With SevenNet-l3i5 (machine-learned potential), we obtain for RhInO4 (space group P21/c) an arithmetic mean of the Voigt and Reuss shear moduli of 50.84 GPa, a Young's modulus (Voigt–Reuss–Hill average) of 131.8 GPa, an isotropic Poisson ratio (VRH) of 0.296, a longitudinal sound velocity v_l (polycrystalline) of 5.173 km s⁻¹, a transverse acoustic velocity v_T in polycrystalline form of 2.784 km s⁻¹ and a Θ_D (elastic) of 405.5 K. With PET-MAD-S 1.6 (machine-learned potential), we obtain for Cd₃Be₂SeS₄ (space group Cm) an arithmetic mean of the Voigt and Reuss shear moduli of 27.54 GPa, a Young's modulus (Voigt–Reuss–Hill average) of 72.72 GPa, an isotropic Poisson ratio (VRH) of 0.320, a longitudinal sound velocity v_l (polycrystalline) of 4.824 km s⁻¹, a transverse acoustic velocity v_T in polycrystalline form of 2.481 km s⁻¹ and a Θ_D (elastic) of 300.4 K. With PET-MAD-S 1.6 (machine-learned potential), we obtain for GaMo₆Si (space group Pm-3) an arithmetic mean of the Voigt and Reuss shear moduli of 122.3 GPa, a Young's modulus (Voigt–Reuss–Hill average) of 304.1 GPa, an elastic stiffness coefficient c11 of 412.6 GPa, an elastic stiffness coefficient c12 of 89.92 GPa, an elastic stiffness coefficient c44 of 101.5 GPa and an isotropic Poisson ratio (VRH) of 0.243. Calculations on Al₂Ga₂P₃Sb (space group Cm) with PET-OMat-S (machine-learned potential) yield an arithmetic mean of the Voigt and Reuss shear moduli of 39.59 GPa, a Young's modulus (Voigt–Reuss–Hill average) of 99.14 GPa, a max. Γ phonon freq. (computed cell) of 432.0 cm-1, an isotropic Poisson ratio (VRH) of 0.252, a Vickers hardness H_V from an empirical formula of 5.978 GPa and a longitudinal sound velocity v_l (polycrystalline) of 5.686 km s⁻¹. With PET-OMAD-S (machine-learned potential), we obtain for CdBeSi₂P₄ (space group I-4) an arithmetic mean of the Voigt and Reuss shear moduli of 47.56 GPa, a Young's modulus (Voigt–Reuss–Hill average) of 120.9 GPa, an elastic stiffness coefficient c11 of 132.2 GPa, an elastic stiffness coefficient c12 of 65.10 GPa, an elastic stiffness coefficient c13 of 66.01 GPa and an elastic stiffness coefficient c33 of 131.7 GPa. With PET-OMAD-S (machine-learned potential), we obtain for CdSrCs₂Cl₆ (space group Fm-3m) an arithmetic mean of the Voigt and Reuss shear moduli of 11.76 GPa, a Young's modulus (Voigt–Reuss–Hill average) of 30.91 GPa, an elastic stiffness coefficient c11 of 55.07 GPa, an elastic stiffness coefficient c12 of 13.96 GPa, an elastic stiffness coefficient c44 of 7.95 GPa and an isotropic Poisson ratio (VRH) of 0.314. Calculations on HfNbSi (space group Ima2) with PET-OMat-S (machine-learned potential) yield an arithmetic mean of the Voigt and Reuss shear moduli of 92.52 GPa, a Young's modulus (Voigt–Reuss–Hill average) of 232.1 GPa, an isotropic Poisson ratio (VRH) of 0.255, a longitudinal sound velocity v_l (polycrystalline) of 5.444 km s⁻¹, a transverse acoustic velocity v_T in polycrystalline form of 3.124 km s⁻¹ and a Θ_D (elastic) of 398.0 K. With r²SCAN, we obtain for CaPN (space group P2₁/m) an arithmetic mean of the Voigt and Reuss shear moduli of 45.18 GPa, a Young's modulus (Voigt–Reuss–Hill average) of 113.6 GPa, an isotropic Poisson ratio (VRH) of 0.257, a longitudinal sound velocity v_l (polycrystalline) of 6.985 km s⁻¹, a transverse acoustic velocity v_T in polycrystalline form of 3.993 km s⁻¹ and a Θ_D (elastic) of 517.6 K. With PET-OMAD-S (machine-learned potential), we obtain for ZrGeTe (space group P4/nmm) an arithmetic mean of the Voigt and Reuss shear moduli of 57.40 GPa, a Young's modulus (Voigt–Reuss–Hill average) of 143.2 GPa, an elastic stiffness coefficient c11 of 153.7 GPa, an elastic stiffness coefficient c12 of 71.60 GPa, an elastic stiffness coefficient c13 of 66.12 GPa and an elastic stiffness coefficient c33 of 136.3 GPa. Calculations on magnesium niobate (space group C2/m) with PBEsol yield an arithmetic mean of the Voigt and Reuss shear moduli of 46.75 GPa, a Young's modulus (Voigt–Reuss–Hill average) of 123.1 GPa, an isotropic Poisson ratio (VRH) of 0.317, a longitudinal sound velocity v_l (polycrystalline) of 6.164 km s⁻¹ and a transverse acoustic velocity v_T in polycrystalline form of 3.194 km s⁻¹. Calculations on Cd₂Be₂STe₃ (space group P-4m2) with MACE-MPA-0 (machine-learned potential) yield an arithmetic mean of the Voigt and Reuss shear moduli of 15.61 GPa, a Young's modulus (Voigt–Reuss–Hill average) of 42.44 GPa, an elastic stiffness coefficient c11 of 74.43 GPa, an elastic stiffness coefficient c12 of 25.13 GPa, an elastic stiffness coefficient c13 of 44.79 GPa and an elastic stiffness coefficient c33 of 84.23 GPa. With PET-OMat-S (machine-learned potential), we obtain for AuLu₂Hf (space group P4/mmm) an arithmetic mean of the Voigt and Reuss shear moduli of 37.10 GPa, a Young's modulus (Voigt–Reuss–Hill average) of 96.04 GPa, an elastic stiffness coefficient c11 of 123.8 GPa, an elastic stiffness coefficient c12 of 49.35 GPa, an elastic stiffness coefficient c13 of 61.00 GPa and an elastic stiffness coefficient c33 of 109.8 GPa. Calculations on AgHg2GaTe4 (space group I-42m) with PET-OMAD-S (machine-learned potential) yield an arithmetic mean of the Voigt and Reuss shear moduli of 14.63 GPa, a Young's modulus (Voigt–Reuss–Hill average) of 39.48 GPa, an elastic stiffness coefficient c11 of 56.20 GPa, an elastic stiffness coefficient c12 of 38.85 GPa, an elastic stiffness coefficient c13 of 37.62 GPa and an elastic stiffness coefficient c33 of 53.95 GPa. Calculations on RbCl₃ (space group R-3m) with MACE-MPA-0+D3(BJ) (machine-learned potential) yield an arithmetic mean of the Voigt and Reuss shear moduli of 2.69 GPa, a Young's modulus (Voigt–Reuss–Hill average) of 7.51 GPa, an elastic stiffness coefficient c11 of 16.84 GPa, an elastic stiffness coefficient c12 of 11.62 GPa, an elastic stiffness coefficient c13 of 8.65 GPa and an elastic stiffness coefficient c33 of 16.61 GPa. With PET-OMat-S (machine-learned potential), we obtain for BeCd₄Se₂Te₃ (space group Imm2) an arithmetic mean of the Voigt and Reuss shear moduli of 17.00 GPa, a Young's modulus (Voigt–Reuss–Hill average) of 44.96 GPa, an isotropic Poisson ratio (VRH) of 0.322, a longitudinal sound velocity v_l (polycrystalline) of 3.466 km s⁻¹, a transverse acoustic velocity v_T in polycrystalline form of 1.775 km s⁻¹ and a Θ_D (elastic) of 189.0 K. Calculations on Sn₂CaBr₆ (space group R-3m) with rVV10 yield an arithmetic mean of the Voigt and Reuss shear moduli of 8.34 GPa, a Young's modulus (Voigt–Reuss–Hill average) of 21.76 GPa, an elastic stiffness coefficient c11 of 35.48 GPa, an elastic stiffness coefficient c12 of 13.01 GPa and an elastic stiffness coefficient c13 of 13.13 GPa. Calculations on hafnium titanate (space group Pmn2₁) with PBEsol yield an arithmetic mean of the Voigt and Reuss shear moduli of 83.65 GPa, a Young's modulus (Voigt–Reuss–Hill average) of 222.4 GPa, an isotropic Poisson ratio (VRH) of 0.330, a longitudinal sound velocity v_l (polycrystalline) of 6.165 km s⁻¹ and a transverse acoustic velocity v_T in polycrystalline form of 3.108 km s⁻¹. With PBEsol, we obtain for Mg5S2Te3 (space group I-4m2) an arithmetic mean of the Voigt and Reuss shear moduli of 12.36 GPa, a Young's modulus (Voigt–Reuss–Hill average) of 33.79 GPa, an elastic stiffness coefficient c11 of 67.21 GPa, an elastic stiffness coefficient c12 of 31.71 GPa and an elastic stiffness coefficient c13 of 38.36 GPa. Calculations on PbNaCsF₆ (space group P312) with SevenNet-l3i5 (machine-learned potential) yield an arithmetic mean of the Voigt and Reuss shear moduli of 7.88 GPa, a Young's modulus (Voigt–Reuss–Hill average) of 20.27 GPa, an elastic stiffness coefficient c11 of 31.21 GPa, an elastic stiffness coefficient c12 of 15.14 GPa, an elastic stiffness coefficient c13 of 9.34 GPa and an elastic stiffness coefficient c33 of 18.97 GPa. With Stillinger-Weber (force field), we obtain for Zn₃Cd₄Se₇ (space group R3m) an arithmetic mean of the Voigt and Reuss shear moduli of 30.01 GPa, a Young's modulus (Voigt–Reuss–Hill average) of 77.03 GPa, an elastic stiffness coefficient c11 of 110.7 GPa, an elastic stiffness coefficient c12 of 41.58 GPa, an elastic stiffness coefficient c13 of 33.80 GPa and an elastic stiffness coefficient c33 of 95.83 GPa. With GFN1-xTB (tight binding), we obtain for Al₃GaBAs₅ (space group R3m) an arithmetic mean of the Voigt and Reuss shear moduli of 29.37 GPa, a Young's modulus (Voigt–Reuss–Hill average) of 78.13 GPa, an elastic stiffness coefficient c11 of 118.5 GPa, an elastic stiffness coefficient c12 of 59.99 GPa, an elastic stiffness coefficient c13 of 46.52 GPa and an elastic stiffness coefficient c33 of 148.2 GPa. With SevenNet-l3i5 (machine-learned potential), we obtain for CdPb₄S₄Se (space group R3m) an arithmetic mean of the Voigt and Reuss shear moduli of 19.86 GPa, a Young's modulus (Voigt–Reuss–Hill average) of 52.30 GPa, an elastic stiffness coefficient c11 of 74.98 GPa, an elastic stiffness coefficient c12 of 39.40 GPa, an elastic stiffness coefficient c13 of 35.42 GPa and an elastic stiffness coefficient c33 of 60.91 GPa. Calculations on CoIrRuTa (space group Pmmm) with PET-OMat-S (machine-learned potential) yield an arithmetic mean of the Voigt and Reuss shear moduli of 143.1 GPa, a Young's modulus (Voigt–Reuss–Hill average) of 363.7 GPa, an isotropic Poisson ratio (VRH) of 0.271, a longitudinal sound velocity v_l (polycrystalline) of 5.376 km s⁻¹, a transverse acoustic velocity v_T in polycrystalline form of 3.012 km s⁻¹ and a Θ_D (elastic) of 413.8 K. Calculations on AcNaPH (space group P4/nmm) with SevenNet-0 (machine-learned potential) yield an arithmetic mean of the Voigt and Reuss shear moduli of 22.76 GPa, a Young's modulus (Voigt–Reuss–Hill average) of 60.03 GPa, an elastic stiffness coefficient c11 of 105.7 GPa, an elastic stiffness coefficient c12 of 23.66 GPa, an elastic stiffness coefficient c13 of 46.21 GPa and an elastic stiffness coefficient c33 of 60.83 GPa. With PBEsol, we obtain for Cu₂LuYTe₄ (space group P2/m) an arithmetic mean of the Voigt and Reuss shear moduli of 21.92 GPa, a Young's modulus (Voigt–Reuss–Hill average) of 57.05 GPa, an isotropic Poisson ratio (VRH) of 0.301, a longitudinal sound velocity v_l (polycrystalline) of 3.298 km s⁻¹, a transverse acoustic velocity v_T in polycrystalline form of 1.758 km s⁻¹ and a Θ_D (elastic) of 196.4 K. With PET-OMAD-S (machine-learned potential), we obtain for CdMgSeTe (space group R3m) an arithmetic mean of the Voigt and Reuss shear moduli of 12.39 GPa, a Young's modulus (Voigt–Reuss–Hill average) of 33.76 GPa, an elastic stiffness coefficient c11 of 62.73 GPa, an elastic stiffness coefficient c12 of 34.05 GPa, an elastic stiffness coefficient c13 of 28.15 GPa and an elastic stiffness coefficient c33 of 62.86 GPa. Calculations on Zn₂SbBr (space group P-4m2) with PET-OMAD-S (machine-learned potential) yield an arithmetic mean of the Voigt and Reuss shear moduli of 17.59 GPa, a Young's modulus (Voigt–Reuss–Hill average) of 44.84 GPa, an elastic stiffness coefficient c11 of 78.98 GPa, an elastic stiffness coefficient c12 of 15.79 GPa, an elastic stiffness coefficient c13 of 25.52 GPa and an elastic stiffness coefficient c33 of 31.89 GPa. Calculations on SrCaAuZn (space group Amm2) with PET-OMAD-S (machine-learned potential) yield an arithmetic mean of the Voigt and Reuss shear moduli of 14.75 GPa, a Young's modulus (Voigt–Reuss–Hill average) of 38.90 GPa, an isotropic Poisson ratio (VRH) of 0.319, a longitudinal sound velocity v_l (polycrystalline) of 3.043 km s⁻¹, a transverse acoustic velocity v_T in polycrystalline form of 1.571 km s⁻¹ and a Θ_D (elastic) of 174.4 K. With MACE-MPA-0 (machine-learned potential), we obtain for ZnNiIrSr (space group R3m) an arithmetic mean of the Voigt and Reuss shear moduli of 28.79 GPa, a Young's modulus (Voigt–Reuss–Hill average) of 75.96 GPa, an elastic stiffness coefficient c11 of 178.9 GPa, an elastic stiffness coefficient c12 of 77.15 GPa, an elastic stiffness coefficient c13 of 20.43 GPa and an elastic stiffness coefficient c33 of 92.76 GPa. Calculations on InAsSnS (space group R3m) with PET-OMat-S (machine-learned potential) yield an arithmetic mean of the Voigt and Reuss shear moduli of 14.20 GPa, a Young's modulus (Voigt–Reuss–Hill average) of 36.63 GPa, an elastic stiffness coefficient c11 of 70.22 GPa, an elastic stiffness coefficient c12 of 46.81 GPa, an elastic stiffness coefficient c13 of 11.08 GPa and an elastic stiffness coefficient c33 of 28.69 GPa. With vdW-DF3-opt2, we obtain for CaSnS2 (space group P4/mmm) an arithmetic mean of the Voigt and Reuss shear moduli of 33.36 GPa, a Young's modulus (Voigt–Reuss–Hill average) of 84.38 GPa, an isotropic Poisson ratio (VRH) of 0.265, a longitudinal sound velocity v_l (polycrystalline) of 5.148 km s⁻¹, a transverse acoustic velocity v_T in polycrystalline form of 2.912 km s⁻¹ and a Θ_D (elastic) of 336.5 K. With HSE06, we obtain for GaAlY₆C₂ (space group Fm-3m) an arithmetic mean of the Voigt and Reuss shear moduli of 73.25 GPa, a Young's modulus (Voigt–Reuss–Hill average) of 170.6 GPa, an elastic stiffness coefficient c11 of 192.0 GPa, an elastic stiffness coefficient c12 of 31.07 GPa, an elastic stiffness coefficient c44 of 68.79 GPa and a max. Γ phonon freq. (computed cell) of 515.0 cm-1.